First-principles data

PET-OMat-S (machine-learned potential) predicts that NbP (space group Cmcm) has a formation energy of -0.75 eV per atom.

SevenNet-l3i5 (machine-learned potential) predicts that KAgF2 (space group R-3m, no. 166) has a formation energy of -1.90 eV per atom.

LDA predicts that ordered Mg2Pd3Sb0.5As0.5 (space group C2/m, no. 12) (remark: doubtful: it includes the strain energy of another functional's geometry) has a formation energy of -0.63 eV per atom.

GGA-PBEsol predicts that AgAlO2 (space group Pna21) has a formation energy of -1.88 eV per atom.

r²SCAN predicts that Ca2PdSe (space group R-3m, no. 166) has a formation energy of -1.33 eV per atom.

rVV10 gives BiSb3Se4Te2 (space group Pm, no. 6) a formation energy of -0.21 eV per atom.

GGA-PBEsol gives BeHg2TeSe2 (space group Cmc21, no. 36) a formation energy of -0.31 eV per atom.

PET-MAD-S 1.6 (machine-learned potential) predicts that BaCdAl2Si (space group Imm2, no. 44) has a formation energy of -0.29 eV per atom.

rMS-RPBEl gives V2CuSi (space group P4/mmm, no. 123) a formation energy of -0.29 eV per atom.

PET-OMat-S (machine-learned potential) gives RbKCdS2 (space group I-4m2, no. 119) a formation energy of -0.73 eV per atom.

GGA-PBEsol predicts that Nb3N2 (space group R-3c, no. 167) has a formation energy of -1.16 eV per atom.

PET-OMAD-S (machine-learned potential) predicts that Cs2SnSb2 (space group Ibam, no. 72) has a formation energy of -0.40 eV per atom.